DFT-PBEsol gives Ti₃FeRh₂ (P4/mmm) (same cell size and shape as Zr₃FeRh₂) a net magnetic moment μ of 0.1 μ_B/atom.

DFT (LDA) predicts that Cd2MnI6 (P-31m) has a net magnetic moment μ of 0.6 μ_B/atom.

LDA (VWN) gives NaTbO2 (I41/amd) (-1% biaxial strain in the (001) plane) a net magnetic moment μ of 1.5 μ_B/atom.

Measurements on unstrained NbCo2Al (Fm-3m) find a saturation moment per atom of 0.338 μB (at 4.2 or 5 K). r2SCAN+SOC predicts that L21 NbCo₂Al (biaxial ε_∥ = +1.6%, (001) plane) has a net magnetic moment μ of 0.5 μ_B/atom.

PBEsol+SOC predicts that CrAu₄ (C2/m) (+4.5% biaxial strain parallel to (001), zero out-of-plane strain) has a net magnetic moment μ of 0.0 μ_B/atom.

DFT (LDA) gives Ru₃Al (Fm3̄m) a net magnetic moment μ of 0.0 μ_B/atom.

Experimentally, unstrained Mn3Ge (D0_22, I4/mmm) has a saturation moment per atom of 0.23 μB (298 K, composition Mn3.4Ge). DFT (LDA) predicts that L12 Mn₃Ge (uniaxially strained by +1.2% along [001]) has a net magnetic moment μ of 1.7 μ_B/atom.

HSE12s predicts that Pt₂NiGa (P4/mmm) (+2.25% [001]/[100] shear strain) (remark: doubtful: the cells may be in different spin or electronic states, so their differences needn't come from the stated change) has a net magnetic moment μ of 0.4 μ_B/atom.

DFT-HSE06 predicts that Cs₂MoOBr₅ (I4mm) (biaxial ε_∥ = -1.5%, (001) plane) has a net magnetic moment μ of 0.1 μ_B/atom.

r2SCAN+rVV10 predicts that Pb2Fe2OS2F2 (I4/mmm) (-1% biaxial strain in the (001) plane) has a net magnetic moment μ of 0.9 μ_B/atom.

DFT (LDA) gives Cd₂MnI₅Cl (Cm) (uniaxially strained by +3% along [100]) a net magnetic moment μ of 0.6 μ_B/atom.

DFT-PBEsol predicts that EuZnSi (P6₃/mmc) has a net magnetic moment μ of 2.3 μ_B/atom.